According to DFT (PBEsol), LiBiTi$_{2}$O$_{6}$ (P4mm) has a ΔH$_{f}$ of -2.5 eV/atom. At the r2SCAN meta-GGA level, Y2TiAl9 (P-3m1) shows a ΔH$_{f}$ of -0.4 eV/atom. According to SevenNet-l3i5 (machine-learned potential), Li$_{2}$LaRhO$_{4}$ (P2/m) has a ΔH$_{f}$ of -1.9 eV/atom. At the PBEsol+D3 level, Sr$_{5}$ZnO$_{6}$ (C2/m) (remark: doubtful: it includes the strain energy of another functional's geometry) shows a ΔH$_{f}$ of -2.5 eV/atom.